[HSE06] alpha-quartz SiO2, C_Si-Al_Si, lowest formation energy configuration for each q (remark: not checked against measurements): lowest eigenvalue of the elastic dipole tensor in charge state -1, with the Fermi level at the VBM (positive for lattice expansion) = -7.3 eV, middle eigenvalue of the elastic dipole tensor, charge state -1, EF at the valence band maximum (positive for lattice expansion) = -5.0 eV, maximum eigenvalue of the elastic dipole tensor Pij for q = -1 and EF = E_VBM (positive = expansive) = 0.4 eV
[rev-vdW-DF2//r2SCAN+rVV10] amorphous ZrF4, reaction ZrH3* + F* → Zr vacancy + ZrH3F(g) at a top Zr atom (originally bonded to 6 F), in-plane supercell area: 1.39 nm2 (remark: not checked against measurements; one site of one small amorphous model): energy cost of releasing the etch product from the surface into the gas phase = 3.54 eV
[r2SCAN+rVV10 on rescaled rev-vdW-DF2 geometries] (112) slab of tetragonal WSi2 with one Nb atom substituted at the W site 5.1 Å below its Si-terminated surface (remark: the same calculation in rev-vdW-DF2 missed its lab check on pure metals): substitutional formation energy E_form (Nb supplied by solid niobium, W removed to solid tungsten) = -0.30 eV
[TASK on r2SCAN geometries] SiGe (F-43m) at a substitutional O doping level of 3.7×10²⁰ cm⁻³ (Si-site dopant fraction x = 1.56%), ordered alloy phase, neutral dopant superlattice, r2SCAN cell parameters of the undoped host, 3m symmetry at the dopant, SOC excluded (remark: not checked against measurements; another form is close in energy, and other methods may prefer it; one dopant per cell can't show mixed charge states): number of mobile carriers per dopant in the bands of the host = 0.00
[HSE06 on r2SCAN geometries] interstitial Mn atom in amorphous hydrogenated silicon carbonitride, a-SiCN:H, containing 39 at.% H, ground-state site in each structural model, averaged over models (remark: not checked against measurements; the glass is a bond-switching model; charge or spin leaves the guest in some cells; an electronic state is unsure; inside a band): charge-state transition level (+3/+2) referenced to the VBM = -0.83 eV
[r2SCAN] hydrogen interstitial (H_i) in amorphous In-Sb oxide with In:Sb = 5:1, charge +1, hydroxyl configuration, O coordinated to Sb at 2.05 Å and In at 2.44 Å, second-nearest O to H at 1.77 Å (remark: a learned potential made the glass; this method's wavenumbers just missed their lab check): harmonic vibrational frequency of the O-H stretch = 3297 cm⁻¹, R_O-H = 0.987 angstrom, Bader net charge on hydrogen = 0.61 e
[r2SCAN] amorphous InGaO_x (In/Ga = 1/2), O atom (bonded to 3 In and 1 Ga; 3.60 Å from the defect) at an O vacancy holding one H (charge -1; as H on metal; the missing O was bonded to 3 Ga; nearest metals Ga at 1.9 Å, Ga at 2.2 Å, Ga at 2.5 Å, Ga at 2.5 Å and Ga at 2.9 Å) (remark: such values missed their lab check; a learned potential made the glass; metals trap two of the electrons, and in HSE06 such forms are almost never as stable as charge +1; includes a lasting rearrangement of the glass): NQCC C_Q for ¹⁷O = 2.86 MHz, ηQ = 0.72
[HSE06] anatase TiO2, Y_Ti-Y_Ti, charge -1, spin 1/2, about C1 symmetry, nucleus: Ti with 6 O at 1.84 to 2.05 Å, 2.05 Å from the atom with the most spin: ⁴⁷Ti hyperfine matrix eigenvalue with the smallest absolute value = 3.12 MHz, ⁴⁷Ti hyperfine matrix eigenvalue with the second-largest absolute value = 3.58 MHz, largest-magnitude principal value of the ⁴⁷Ti hyperfine tensor = 3.88 MHz, core contribution to A_iso(⁴⁷Ti) = -1.36 MHz
[r2SCAN] amorphous GaZnO_x (Ga/Zn = 1/1), Ga atom (bonded to 4 O; 2.41 Å from the defect) at interstitial H (charge +1; as a hydroxyl; nearest metals Ga at 2.4 Å, Zn at 2.4 Å, Ga at 3.0 Å, Zn at 3.1 Å and Zn at 3.5 Å) (remark: such values missed their lab check; a learned potential made the glass; the sign means little, as η is near 1): quadrupole interaction constant C_Q of the ⁷¹Ga nucleus = 16.4 MHz, ηQ = 0.91
[r2SCAN] NbN (space group P-6m2, hexagonal), vacancy-assisted La migration, substitutional on the Nb site, paired with a Nb vacancy, chemical potentials limited by the elemental phases or spontaneous vacancy formation, competing compounds neglected (remark: this method missed its lab check; diffusion in real samples may be far faster): activation energy of diffusion with equilibrium vacancies, Nb-rich = 5.56 eV, activation energy of diffusion with equilibrium vacancies, N-rich = 2.90 eV
[DD-PBE0 on HSE06 geometries] wurtzite AlN (space group P63mc, hexagonal), W_Al, q = 0, S = 3/2, approximate Cs symmetry (remark: the ground state is unsure): integrated spin density summed over all Al sites = 0.38 electrons, integrated spin density summed over all N sites = 0.67 electrons, integrated spin density summed over all W sites = 1.95 electrons
[r2SCAN] V_O+H near the interface of Al2O3 and In-terminated InAs(001), 0.4 Å into the amorphous Al2O3 from interface 1, the upper cation-terminated (001) face of InAs against Al2O3 (remark: one site in one model; one charge is only metastable; the passivant doesn't stay bonded at the defect; includes a wider rearrangement of the stack; its depth differs with its charge; the same calculation in HSE06 missed its lab check): +3/+1 CTL relative to the InAs VBM = -0.30 eV
[HSE06] N vacancy plus F close to the interface between Al2O3 and the (0001) face of GaN, distance from interface 2 6.2 Å, within GaN, (000-1) N-face in contact with Al2O3 (remark: one site in one model; a metastable level; this method missed its lab check): +2/+1 CTL relative to the GaN VBM = 2.85 eV, +1/0 CTL relative to the GaN VBM = 2.40 eV
[rev-vdW-DF2] SiCl2I2 adsorbed on Si-terminated Mo5Si3(110) (remark: this method missed its lab check on binding energies): Gibbs adsorption energy within the harmonic approximation at 200 °C and 10 Pa = 0.54 eV, Gibbs adsorption energy within the harmonic approximation at 300 °C and 10 Pa = 0.80 eV, Gibbs adsorption energy within the harmonic approximation at 400 °C and 10 Pa = 1.06 eV
[rev-vdW-DF2] CH2CNCH2 on η2-CuAl(001) with mixed Al/Cu termination (cell axes ordered b < c < a) (remark: this method missed its lab check): formation energy taking CH4(g), NH3(g) and H2(g) as reference states = 3.10 eV
[r2SCAN] amorphous In-Ga oxide (In:Ga = 2:1), O atom (bonded to 3 In; 3.55 Å from the defect) at an O vacancy with one H 2.6 Å away (charge -1; as H on metal; the missing O was bonded to 3 In and 1 Ga; the metals nearest to the vacant site are In at 1.7 Å, Ga at 2.2 Å, In at 2.2 Å, Ga at 2.5 Å and Ga at 3.5 Å) (remark: not checked against measurements; a learned potential made the glass; metals trap two of the electrons, and in HSE06 such forms are almost never as stable as charge +1; without the cell's charged background, about 0.2 eV higher per unit of positive charge; with the core hole its sign may differ): O 1s binding energy shift in the initial-state approximation, relative to the O mean in the pristine film = -0.29 eV, initial-state ΔBE(O 1s) vs. the same atom without the defect = 0.09 eV